DFT results

crystal & symmetry & method & volume by a learned potential [Å³ per atom] & formation energy by a learned potential [eV per atom] & energy above rivals by a learned potential [meV per atom] \\
\hline
LuYO3 & Pnma & the learned potential PET-MAD, at its own relaxed structure and not DFT's & 13.43 & -3.883 & 77 \\